With r2SCAN, we obtain for Pd3SnSb (Cm, monoclinic) a main component V_zz of the EFG tensor at Sn of 29.4 ×10²¹ V/m², a η_Q(Sn) of 0.15, a main component V_zz of the EFG tensor at Sb of 9.81 ×10²¹ V/m², a η_Q(Sb) of 0.24, an absolute value of eQV_zz/h at the antimony nucleus of 129 MHz and a maximum antimony nuclear quadrupole resonance (NQR) frequency of 38.2 MHz.
Calculations on C4H16I4N2O2Sn (P2_1/c, monoclinic) with r²SCAN+rVV10 yield a Sn 5p orbital occupancy per atom of 1.4, a normalized first moment of the occupied Sn 5p projected density of states about the VBM of -3.33 eV, a C 2p orbital occupancy per atom of 2.7, a normalized first moment of the occupied C 2p projected density of states about the VBM of -6.79 eV, an O 2p orbital occupancy per atom of 4.5 and a normalized first moment of the occupied O 2p projected density of states about the VBM of -5.40 eV.
With r²SCAN with spin–orbit coupling, we obtain for PbHg2CdF8 (I-4m2, tetragonal) a r2SCAN+SOC band gap of 2.43 eV.
Calculations on SrHgI2 (R-3m, rhombohedral) with r²SCAN+rVV10 yield a calculated direct band gap of 3.63 eV and a calculated energy gap including spin-orbit interaction of 3.38 eV.
Calculations on C4H6O6 (P21) with r²SCAN+rVV10 shifted to the HSE06 gap yield a refractive index n (λ → ∞) of 1.60, an electronic contribution to the dielectric constant of 2.55, a refractive index n (λ = 589 nm) of 1.61, a long-wavelength birefringence of 0.070, a Δn at 589 nm of 0.073 and an Abbe number of 64.
With r2SCAN, we obtain for ZrNbAu (P4/nmm, tetragonal) an optical absorption per unit volume of a small spherical particle in water between 400 and 700 nm of 11 μm²/μm³ and an optical absorption per unit volume of a small spherical particle in water between 700 and 1350 nm of 5.4 μm²/μm³.
Calculations on Zr3Mn2Al (P4/mmm, tetragonal) with r2SCAN yield an interband imaginary permittivity ε″ at 3 eV of 14 and an interband imaginary permittivity ε″ at 5 eV of 7.9.
Calculations on Sn5GeSe6 (C2/m) with r²SCAN+rVV10 yield a shortest Ge–Se bond length of 2.86 Å and a shortest Sn–Se bond length of 2.93 Å.
With r2SCAN, we obtain for K3Na3Nb8O15(PO4)5 (R32, rhombohedral) a ⟨q_Bader⟩(K) of 0.89 e, a ⟨q_Bader⟩(Na) of 0.91 e, a ⟨q_Bader⟩(Nb) of 2.89 e, a ⟨q_Bader⟩(P) of 3.89 e and a ⟨q_Bader⟩(O) of -1.37 e.
With r²SCAN shifted to the HSE06 gap, we obtain for K2Al2O(PO4)2 (P-1) a direct optical absorption onset E_onset at 1 μm⁻¹ of 7.53 eV, a calculated absorption onset energy minus bandgap of 0.88 eV, a direct optical absorption onset E_onset at 10 μm⁻¹ of 8.69 eV, a 589 nm absorption coefficient due to k-conserving transitions of 0.00 per μm and an ideal solar cell efficiency for a 0.5 μm thick absorber with direct absorption only of 0.0 %.
With r2SCAN, we obtain for LaNi2AsN (Cmcm, orthorhombic) an As 4s orbital occupancy per atom of 1.6, an occupied As 4s band centre relative to E_F of -12.14 eV, an As 4p orbital occupancy per atom of 3.7, an occupied As 4p band centre relative to E_F of -4.49 eV, a N 2p orbital occupancy per atom of 4.0 and an occupied N 2p band centre relative to E_F of -3.21 eV.
With r2SCAN, we obtain for La5Au2Zn (I4/mcm, tetragonal) (remark: metallic, and in good metals electrons carry most of the heat) a ratio of bulk to shear moduli (K/G) of 2.72, a longitudinal sound velocity of 2.69 km s⁻¹, a speed of sound (transverse waves) of 1.34 km s⁻¹, a Debye sound velocity v_D of 1.50 km s⁻¹, a θ_D of 145 K and a minimum lattice thermal conductivity of 0.31 W m⁻¹ K⁻¹.